Computed values

G0W0@ωB97X-D3(BJ)//ωB97X-D3(BJ) run on gaseous AlCl2(NMe2), name: dichloro(dimethylamido)aluminium (remark: not checked against measurements) finished: binding energy of occupied level 14 (counted from the highest, with levels of like energy grouped) = 20.7 eV, binding energy of occupied level 15 (counted from the highest, with levels of like energy grouped) = 23.2 eV, binding energy of occupied level 16 (counted from the highest, with levels of like energy grouped) = 25.1 eV, binding energy of occupied level 17 (counted from the highest, with levels of like energy grouped) = 27.9 eV
harmonic transition-state theory on rev-vdW-DF2 run on dissociation of SiI3N(C(CH3)(NCH3))(CH3)* into Me-amd* and SiI3* on Co/Si-terminated CoSi2(110), Me-amd: N,N'-dimethylacetamidinate (remark: this method missed its lab check on barriers; the saddle is mainly another motion than the bond's breaking; further bonds break past the saddle) finished: log10 of the backward rate constant in s⁻¹ (300 °C, per site at unit coverages) = -9.5, log10 of the reaction probability per collision from the gas (300 °C) = -2.6
DFT-LDA run on polar orthorhombic (Pca21) HfO2 with Gd on 6.25% of the cation sites and compensating vacancies on 1.56% of the O sites, (111) film at +3% biaxial strain, one quasi-random Hf30Gd2O63 cell, uniform polarization reversal through the tetragonal structure (remark: not checked against measurements; the tetragonal structure is no minimum here, so the path may pass by others) finished: switching barrier = 34.3 meV per formula unit, energy of the reversed state relative to the start, with the dopants left in place = 14.8 meV per formula unit, spontaneous polarization (half the charge switched along c) = 42.8 μC/cm²
r2SCAN meta-GGA run on a-In-Ga-O (cation ratio In:Ga = 3:1), In atom (bonded to 5 O; 3.75 Å from the defect) at an O vacancy holding two H (charge 0; as two H on metals; the missing O was bonded to 2 In and 2 Ga; nearest metals Ga at 1.8 Å, In at 2.3 Å, Ga at 2.5 Å, In at 2.6 Å and Ga at 3.5 Å) (remark: not checked against measurements; a learned potential made the glass; with the core hole its sign may differ) finished: initial-state In 1s binding-energy shift (relative to its element's mean in the defect-free film) = 0.34 eV, initial-state In 1s binding-energy shift (relative to the same atom without the defect) = -0.05 eV
ωB97X-D3(BJ) run on gaseous W((CH3)3CN)2(N(CH3)2)(CH3O) finished: dipole moment = 1.56 D
transition-state theory with Eckart tunneling on CCSD(T)//ωB97X-D3(BJ) run on vapor-phase conversion of B(CH3)3 and GeH4 into BH(CH3)2 and GeH3CH3 by exchange of ligands (remark: not checked against measurements; its basis overbinds saddles with such heavy atoms, so the barrier is probably too low) finished: log10 of the rate constant in cm³ molecule⁻¹ s⁻¹ (100 °C, high-pressure limit) = -34.2, log10 of the rate constant in cm³ molecule⁻¹ s⁻¹ (200 °C, high-pressure limit) = -29.9, log10 of the rate constant in cm³ molecule⁻¹ s⁻¹ (300 °C, high-pressure limit) = -27.0, log10 of the rate constant in cm³ molecule⁻¹ s⁻¹ (400 °C, high-pressure limit) = -25.0
RPBE on rescaled r2SCAN geometries run on orthorhombic AlCu3 (Pmmn), freestanding [010]-oriented nanowire, 0.6 nm in diameter,, a shorter than b, 12 atoms per repeat, as Al3Cu9 (remark: this method missed its lab check on elements' work functions; partly reconstructed from the ideal cut) finished: work function = 4.10 eV
r2SCAN meta-GGA run on cubic O3Y2, defect pair of fluorine incorporated on the oxygen sublattice and silicon incorporated on the yttrium sublattice, charge -1, C1 symmetry, atom: the defect's F, with 3 Y and 1 O as neighbours finished: on-site force constant (stiffest axis, with all other atoms held) = 15.7 eV/Å², on-site force constant (middle axis, with all other atoms held) = 4.55 eV/Å², on-site force constant (softest axis, with all other atoms held) = 2.75 eV/Å²
RPBE run on Th diffusion along the coincidence interface of Ir(111) with N-terminated WC-type TaN(0001), commensurate 16:13 interface supercell, rotated 13.9°, TaN strained 2.7%/2.7% (remark: the same calculation in r2SCAN missed its lab check; an idealized interface) finished: segregation energy from its most stable site in bulk Ir (negative if bound) = -5.12 eV
ωB97M-V/SMD//B3LYP-D4 run on the aqueous cleavage of the Si-O bond of Si(GeH3)3-OH (a cluster model of SiGe) by acid hydrolysis with H3O⁺, 3 further explicit waters, etchant at 1 mol/L, associative path (remark: this method missed its lab check; probably too high, as the hydronium must stay beside the bond) finished: Gibbs energy barrier at 25 °C (largest rise from the reactants or any minimum reached first) = 61.8 kJ/mol, log10 of the Eyring rate per bond in s⁻¹ (25 °C, 1 mol/L of etchant) = 2.0, log10 of the second-order Eyring rate constant per bond in L mol⁻¹ s⁻¹ (25 °C, dilute limit) = 2.0
transition-state theory with Eckart tunneling on PBE0-D3(BJ)//ωB97X-D3(BJ) run on gas-phase reaction Si(CH3)(NH2)3 + NH3 → Si(NH2)4 + CH4 (remark: the same calculation in ωB97M-V missed its lab check on rates) finished: log10 of the rate constant in cm³ molecule⁻¹ s⁻¹ (100 °C, high-pressure limit) = -38.0, log10 of the rate constant in cm³ molecule⁻¹ s⁻¹ (200 °C, high-pressure limit) = -33.0, log10 of the rate constant in cm³ molecule⁻¹ s⁻¹ (300 °C, high-pressure limit) = -29.7, log10 of the rate constant in cm³ molecule⁻¹ s⁻¹ (400 °C, high-pressure limit) = -27.4
r2SCAN-D4/SMD//B3LYP-D4 with no outer waters run on aqueous equilibrium [La(H2O)9]³⁺ + Br⁻ ⇌ [LaBr(H2O)7]²⁺ + 2 H2O (remark: the same calculation in ωB97M-V/SMD missed its lab check; the method's mean absolute error on like measurements is 10.1 log units) finished: log10 of the binding constant at 25 °C = 0.6
DFT (PBEsol) run on β-Si3N4(10-10) with 4.5 NH2 and 4.5 NH per nm², band of the bend of NH bonded to two Si (mixed with the rock of CH3 bonded to N; 2 modes per cell) at the reacting site after the step N-H* + Hf(NMe2)4 → N-Hf(NMe2)3* + HNMe2, 1.3 nm² cell (remark: not checked against measurements; the product may have lower forms) finished: infrared intensity (per cell, field normal to the surface) = 0.5 km/mol
DFT (PBEsol) run on RuAl (Pm-3m), randomly placed Pt atoms on Ru sites, 11.8 per 100 lattice sites, or 24% of the Ru sites finished: density = 9.36 g/cm³, volume change from the perfect crystal with as many sites (uncertain by 0.5 points or more) = 1.0 %
transition-state theory on r2SCAN+rVV10 run on α-cristobalite SiO2(101) with 4.9 NH2 per 100 Å², etch step (*O)3Si(NH2) + HF(g) + H2O(g) → (*O)3SiF + H2O(g) + NH3(g) (HF replacing NH2, with H2O as the proton's relay), 1.63 nm² surface cell (remark: this method missed its lab check on barriers; the surface is metastable, as it has a lower form) finished: log10 of the rate constant of crossing the barrier in s⁻¹ (from the adsorbed state, 25 °C) = -1.2, log10 of the rate constant of crossing the barrier in s⁻¹ (from the adsorbed state, 250 °C) = 4.4, log10 of the rate constant of crossing the barrier in s⁻¹ (from the adsorbed state, 600 °C) = 7.3
CCSD(T)//ωB97X-D3(BJ) run on gaseous SiCl(NMe2)2, name: chlorobis(dimethylamido)silicon (remark: not checked against measurements) finished: vertical ionization energy = 7.11 eV, adiabatic ionization energy = 5.73 eV, vertical electron affinity = 0.70 eV, adiabatic electron affinity = 1.66 eV, anion vertical detachment energy = 2.40 eV
optB86b-vdW run on antiparallel-stacked SnS2 bilayer (interlayer sliding, AbC AcB → AbC BaC), under -2% biaxial strain, stacking listed bottom to top, anions in uppercase (remark: not checked against measurements) finished: peak interlayer shear stress = 356 MPa
ωB97X-D3(BJ) run on gaseous Cu(hfac)2⁺, triplet, cation of: bis(hexafluoroacetylacetonato)copper (remark: a ground state's spin is unsure) finished: shortest Cu-O distance (center to ligand) = 1.861 Å, longest Cu-O distance (center to ligand) = 2.034 Å, smallest O-Cu-O angle = 86 degrees, largest O-Cu-O angle = 175 degrees
HSE06 hybrid DFT run on MgZn7Se8 (F-43m), C on Zn's site, an ordered alloy, on the 24g site with 4 Se neighbours at a mean 2.46 Å finished: zero phonon line (hole capture at charge 0) = 1.56 eV, relaxation energy (hole capture at charge 0) = 0.82 eV, mean phonon energy (hole capture at charge 0) = 22 meV, lower bound on the Huang Rhys factor (hole capture at charge 0) = 37.8, classical barrier to nonradiative capture (hole capture at charge 0) = 0.17 eV, emission peak if radiative (hole capture at charge 0) = 0.74 eV
PBEsol on HSE06 geometries run on 4H-SiC (P63mc), Be on Si's site next to P on Si's site, 4H polytype, charge 0, spin 1/2, on the hexagonal site of Si and the quasi-cubic site of Si, about C1 symmetry, nucleus: Si with 4 C at 1.86 to 1.90 Å, 1.86 Å from the atom with the most spin, the 3rd highest in isotropic coupling's size of 3 such finished: net spin on the atom (in its Voronoi cell) = 0.006 electrons
ωB97X-D3(BJ) run on formation of In(CH2)(CH3)2 and HBr from In(CH3)3 and a free Br atom via gas-phase abstraction finished: C-H distance (reacting bond in the first reactant) = 1.10 Å, C-H Mayer bond order (reacting bond in the first reactant) = 0.95, Hirshfeld charge on the In in the first reactant = 0.60 e, Hirshfeld charge on the C at the reaction site in the first reactant = -0.31 e
HISS run on regular network O atom close to the interface of amorphous Al2O3 on amorphous In3GaZn2O8, 2.0 Å into the amorphous Al2O3 from interface 1, total charge +1, reaction: O-H → H on another O, sought towards the channel's middle (remark: one path at one site in one model; not checked against measurements) finished: forward barrier = 1.22 eV, reverse barrier = 1.64 eV, reaction energy (final less initial state) = -0.41 eV
r2SCAN with half a core hole run on a-In-Zn-O (cation ratio In:Zn = 5:1), O atom (neighbours Zn at 2.05 Å (which has 5 O), In at 2.14 Å (5 O), In at 2.17 Å (6 O), In at 2.17 Å (5 O); 3.39 Å from the defect) at an O vacancy (charge +2; the missing O was bonded to 3 In and 1 Zn; nearest metals Zn at 1.3 Å, In at 2.3 Å, In at 2.4 Å, In at 2.9 Å and Zn at 3.2 Å) (remark: such values missed their lab check; a learned potential made the glass; includes a lasting rearrangement of the glass) finished: shift of the onset of the O K-edge absorption (relative to the same atom without the defect) = -0.30 eV, shift of the centroid of the O K-edge absorption (relative to the same atom without the defect) = -0.08 eV
r2SCAN ΔSCF on r2SCAN+rVV10 geometries run on fluorinated monoclinic HfO2(001) surface with 7.6 bridging F atoms per nm², Si atom (bonded to N and 3 C) of intact adsorbed SiMe3(NMe2), at a coverage of 0.95/nm² (remark: its lab check passed, but had no case like this; one of several forms of this termination; the surface is metastable, as it has a lower form) finished: core-level Si 2p3/2 binding energy (from the vacuum level of the adsorbate-free surface, calibrated to one measured line) = 106.33 eV
r2SCAN meta-GGA run on Pt3Ti (Pm-3m), (111) surface, L12 structure, 15.8 Å slab, relaxed in the 1×1 cell, cut between atomic planes 2.26 Å apart, with Pt and Ti outermost on both sides, for the Pt atom 2.30 Å below the outermost atom finished: outward displacement from the bulk site = -0.02 Å, lateral displacement from the bulk site = 0.01 Å, Bader charge = -0.55 e, shortest Pt-Ti distance = 2.689 Å
r2SCAN+rVV10 run on pristine Ru(0001) slab, band of the rock of CH3 bonded to C (mixed with the C-C stretch of CH3 bonded to C; the 3rd highest in wavenumber of 5 such; 4 modes per cell) at the reacting site after the step SiH3(NiPr2) → SiH3* + NiPr2*, cell area 1.0 nm² (remark: such values missed their lab check in r2SCAN+rVV10; the product may have lower forms) finished: harmonic wavenumber of the band's lowest mode = 896 cm-1, harmonic wavenumber of the band's highest mode = 943 cm-1
ωB97M-V/SMD//B3LYP-D4 run on the aqueous cleavage of the Si-O bond of Si(CH2CH2CF3)(OH)2-OSiH3 (a cluster model of a low-k film or a silane's monolayer) by OH⁻, 3 further explicit waters, etchant at 1 mol/L, associative path (remark: this method missed its lab check) finished: Gibbs energy of the reactant complex relative to the separated reactants (25 °C) = -6.2 kJ/mol, Gibbs energy of the first transition state relative to the separated reactants (Si-O forms, 25 °C) = 43.6 kJ/mol, Gibbs energy of the intermediate relative to the separated reactants (adduct, 25 °C) = 18.3 kJ/mol, Gibbs energy of the second transition state relative to the separated reactants (Si-O breaks, 25 °C) = 35.9 kJ/mol, Gibbs energy of the product complex relative to the separated reactants (25 °C) = -10.0 kJ/mol
RPBE//r2SCAN+rVV10 run on F-adsorbed cubic TaN(100) (θ = 5.2 F/nm², initially adsorbate-free surface), reaction 1/2 F2(g) → F(surface), 0.77 nm² surface cell (remark: not checked against measurements; r2SCAN+rVV10's magnetism here may be an artefact; the starting surface has a lower form) finished: mean reaction energy (from zero up to this coverage) = -4.26 eV, mean reaction energy (from 2.6 per nm² up to this coverage) = -4.19 eV
ωB97M-V//r2SCAN+rVV10 run on surface-fluorinated monoclinic ZrO2(-111) (F coverage: 18.0 atoms/nm²), ligand transfer F* + BBr3 → Br* + BFBr2, which hands Br to a top Zr atom (originally bonded to 5 F and 3 O), 1.33 nm² surface cell (remark: r2SCAN+rVV10 missed its lab check on barriers; a higher saddle may lie on the way; the starting site has a lower form; the surface is metastable, as it has a lower form) finished: activation barrier (from the adsorbed state) = 0.37 eV, transition-state energy (relative to the separated reactants) = -0.17 eV, reverse barrier (from an intermediate) = 0.25 eV
ωB97X-D3(BJ) run on the gas-phase protolysis WO2Cl2 + (CH3)3CNH2 → WO2((CH3)3CNH)Cl + HCl finished: activation entropy at 298 K and 1 bar (from separated reactants, singlet path) = -180.6 J/(mol K), zero-point contribution to the activation enthalpy (from separated reactants, singlet path) = -9.6 kJ/mol
r2SCAN on HSE06 geometries run on Si-I, defect pair of an indium substitutional and a tellurium substitutional, charge 0, spin 1/2, about C3v symmetry, nucleus: Si with 4 Si at 2.35 to 2.36 Å, 5.77 Å from the atom with the most spin, mean of 6 alike (remark: the cell is far too small for this state) finished: net spin on the atom (in its Voronoi cell) = 0.007 electrons
r2SCAN molecular dynamics run on OH-bearing amorphous InGaZnO4 in reconstructed form, with HCl added at 3.4 per nm², recoil ejection of ZnCl from the surface, 1.16 nm² cell, 0 K, initial velocity along the outward normal given to the whole ZnCl unit, which is anchored by 2 Zn-O bonds and whose Zn sits 1.08 Å below the top atom (remark: not checked against measurements; may be off, as the trajectory didn't conserve energy well; a learned potential made the glass; the threshold for a recoil of one of its atoms alone could be quite different) finished: threshold recoil energy (at which the Zn leaves as ZnCl(OH)) = 4.98 eV